Calculated properties

* CH2NH adsorbed on Si-terminated NiSi2(111): detailed balance with unit sticking on rev-vdW-DF2 (remark: this method missed its lab check on binding energies) lg(k_des/s⁻¹) at T = 200 °C 3.0, lg(k_des/s⁻¹) at T = 300 °C 5.5, lg(k_des/s⁻¹) at T = 400 °C 7.2
* bare Mo(110) surface, reaction C5H5* → C5H4* + H* (ligand's decomposition on a metal; following CpH → C5H5* + H), surface cell area 1.12 nm²: r2SCAN+rVV10 QTAIM (Bader) charge of the reacting H atom at the transition state -0.12 e
* amorphous SiO2 with 4.1 OH per 100 Å² of surface, reaction O-H* + BCl3 → O-BCl2* + HCl, surface cell area 1.45 nm², p = 10 Pa: transition-state theory on HSE06-D3(BJ)//r2SCAN+rVV10 (remark: not checked against measurements; one patch of a glass that a learned potential made; the slab has a lower form) Arrhenius-form activation energy for release of the gaseous product from the surface at 250 °C 0.29 eV, log10(k_des/s⁻¹) of the gaseous product at 250 °C 12.6
* amorphous Ga-Zn-O with Ga:Zn = 5:1, O atom (bonded to 1 Ga and 2 Zn; to 2 Ga and 1 Zn without the defect; 2.34 Å from the defect) at interstitial H (charge -1; as a hydroxyl; nearest metals Ga at 2.4 Å, Ga at 2.4 Å, Zn at 2.9 Å, Ga at 2.9 Å and Ga at 3.3 Å): LAK on r2SCAN geometries (remark: such values missed their lab check; a learned potential made the glass; metals trap two of the electrons, and in HSE06 such forms are almost never as stable as charge +1) electric quadrupole coupling constant C_Q of the O-17 nucleus 4.73 MHz
* interstitial oxygen near the Si4O5N2/Si(001) heterointerface, 5.0 Å into the amorphous Si4O5N2 from interface 2, bonded to 1 N + 1 Si at charge 0, bonded to 2 Si at charge -2, Fermi level at the VBM of Si, against O2 molecules: DFT-r2SCAN (remark: one site in one model; not checked against measurements) defect formation energy in charge state 0 -0.07 eV
* gas-phase reaction H2O + SiF(OSiH3)3 → HF + Si(OH)(OSiH3)3, second reactant: a molecular model of a fluoride; surface modeled: silica: PW6B95-D3(BJ)//ωB97X-D3(BJ) (remark: not checked against measurements) 298 K reaction enthalpy 41.1 kJ mol⁻¹
* aqueous cleavage of the Si-O bond of Si(OSi(OH)3)2(OH)-OSi(OH)3 (a cluster model of SiO2) by acid hydrolysis with H3O⁺, with 3 extra explicit water molecules and 1 M etchant, via an associative route: PBE0-D3(BJ)/SMD//B3LYP-D4 (remark: this method missed its lab check; the change with temperature is unreliable; probably too high, as the hydronium must stay beside the bond) log10 of the per-bond transition state theory rate in s⁻¹ at 80 °C in 1 M etchant -3.4, log10 of the per-bond transition state theory rate in s⁻¹ at 160 °C in 1 M etchant -2.6
* amorphous Al2O3 with 7.2 OH per nm², C atom (bonded to 3 C) of intact adsorbed benzaldehyde, coverage 0.90 per nm²: r2SCAN ΔSCF on r2SCAN+rVV10 geometries (remark: not checked against measurements; one small patch, and a learned potential made the glass; the surface is metastable, as it has a lower form) initial-state part of the C 1s shift (relative to C bonded to 3 C in gaseous benzaldehyde) 0.98 eV
* gas-phase reaction ZnCl(OH) → ZnCl + OH: r2SCAN-D4//PBE0-D3(BJ) (remark: not checked against measurements) bond dissociation enthalpy, ΔH_298 394.2 kJ mol⁻¹
* three-coordinated Si defect (2 × Si, 1 × O neighbors) near the interface of Si(001) with Al2O3, 0.6 Å into the Si from interface 2, the lower (001) face of Si against Al2O3, total charge 0, reaction: Si• + H2 → Si-H + H: r2SCAN + harmonic transition-state theory (remark: one path at one site in one model; the released atom ends up bonded, not free; only H's modes are counted; no tunnelling; the same calculation in HSE06 missed its lab check) factor by which the forward reaction is faster with hydrogen than with deuterium at 125 °C 5.1, factor by which the forward reaction is faster with hydrogen than with deuterium at 400 °C 2.9
* Nb4N3 in I4/mmm, Nb migration by the vacancy mechanism, self-diffusion: RPBE on r2SCAN geometries (remark: not checked against measurements; activation energies built on it missed their lab check) barrier to migration parallel to the (001) plane 3.00 eV, upper bound on the migration barrier for three-dimensional diffusion 3.94 eV
* glassy HfO2, reaction Hf-O + NH3 → Hf-NH2 + H-O of one molecule with one Hf-O bond, a single typical 2.25 Å bond between the attacked Hf (bound to 6 O) and the leaving O (bound to 3 Hf, angles to the bond 106° and 140°): transition-state theory on r2SCAN+rVV10 (remark: not checked against measurements; a learned potential made the glass; other bonds change too; may be several orders of magnitude too high; the search is unsure in glasses with a metal; the attacked bond doesn't fully break; no tunnelling or back reaction) log10(r/s⁻¹) for the per-bond rate r at 25 °C and an equilibrium gas pressure of 1 bar -36.6
* bare NiAl(110) surface, N atom (bonded to 2 C, and to Al of the surface) of intact adsorbed pyridine, areal coverage of 1.08 per square nanometer: PBEsol ΔSCF on r2SCAN+rVV10 geometries (remark: its lab check passed, but had no case like this) EB(N 1s) (EF = 0, calibrated to one experimental line) 399.41 eV
* amorphous In-Zn-O with In:Zn = 1:3, H atom (neighbours Zn at 1.67 Å (which has 2 O), Zn at 1.77 Å (4 O); nearest O at 2.30 and 2.66 Å) at an O vacancy holding two H (charge +1; as two H on metals; the missing O was bonded to 4 Zn; nearest metals Zn at 1.7 Å, Zn at 2.0 Å, Zn at 2.5 Å, Zn at 3.2 Å and Zn at 3.5 Å): HSE06 on r2SCAN geometries (remark: a learned potential made the glass; the structure isn't a minimum in HSE06; this form is never the stable one in HSE06) s-like net spin within the atom's PAW radius 0.137 electrons
* a-InGaZnO (In:Ga:Zn = 5:1:6), Zn atom (with a share of the trapped electrons; neighbours O at 1.97, 2.04 and 2.05 Å; nearest metal In at 2.73 Å; 5.01 Å from the defect) at interstitial H (charge -1; as a hydroxyl; nearest metals Zn at 2.3 Å, In at 2.6 Å, In at 2.8 Å, Zn at 2.9 Å and In at 2.9 Å): DFT-r2SCAN (remark: not checked against measurements; a learned potential made the glass; it may ionize in a larger cell; metals trap two of the electrons, and in HSE06 such forms are almost never as stable as charge +1; without the cell's charged background, about 0.2 eV higher per unit of positive charge; with the core hole its sign may differ) ΔEB(Zn 1s, initial state) with respect to the pristine-film Zn average 0.34 eV, change in the atom's initial-state Zn 1s binding energy on introducing the defect 0.63 eV
* pristine am-InGaZnO4 surface, O atom (bonded to Ru, and to In of the surface) of intact adsorbed RuO4, areal coverage of 0.86 per square nanometer: HSE06 ΔSCF on r2SCAN+rVV10 geometries (remark: not checked against measurements; one small patch, and a learned potential made the glass; less sure, as electrons probably drifted into a level that the hole pulls down) ΔBE(O 1s) vs. O bonded to Ru in RuO4(g) -2.71 eV